HSE06 run on VRb₂I₃F (Immm, orthorhombic), fixed K₂VI₃F cell finished: lowest ω_opt(Γ) (< 0 if imaginary) = 30.79 cm⁻¹
PBEsol run on RuMoTaW (P4mm, tetragonal) finished: V/N = 15.5 Å^3/atom
vdW-DF-cx run on Sn3SiGe4 (Pmm2), at 6 GPa finished: calculated E_gap = 0.00 eV
HSE06 run on barium metasilicate (R-3m, rhombohedral), under biaxial strain of +1.2% in the (11-20) plane finished: calculated minimum vertical band gap = 5.396 eV
PET-OMAD-S (machine-learned potential) run on AlZr₅C₂ (P-6m2, hexagonal) finished: lowest ω_opt(Γ) (< 0 if imaginary) = 51.04 cm⁻¹
HSE06 run on Sn₂Cd₂SSe₂Te (Pmm2, orthorhombic) finished: calculated E_gap = 0.00 eV
rev-vdW-DF2 run on Cs3RbLi2P2 (Pm), -3% uniaxial strain along [100] finished: V/N = 34.5 Å^3/atom
r2SCAN run on Mo₃V₃Sb₂ (R32, rhombohedral) finished: ρ(300 K) = 31.5 uOhm cm
r2SCAN run on Pb₂RbCsSTe₂ (Cm, monoclinic), +3.6% [001]/[010] shear strain finished: lowest ω_opt(Γ) (< 0 if imaginary) = 17.65 cm⁻¹, average ε∞ = 6.115, isotropically averaged refractive index n(λ → ∞) = 2.473
PET-OMat-S (machine-learned potential) run on Ag2Rh5 (I4/mmm) finished: lowest ω_opt(Γ) (< 0 if imaginary) = 63.39 cm⁻¹
r2SCAN run on FeRh2In (P4/mmm), at 3 GPa finished: unit cell dimension a = 3.073 Å, cell parameter along the c axis = 6.232 Å, mass density = 10.62 g/cm3, average distance from each atom to its closest neighbor = 2.637 Å, shortest center-to-vertex distance in the In coordination polyhedron = 2.755 Å, first-shell In bond distance (max.) = 3.116 Å
r²SCAN+D3(BJ) run on Cd₂MgAsClI₂ (Pm, monoclinic) finished: average ε∞ = 4.622, isotropically averaged refractive index n(λ → ∞) = 2.150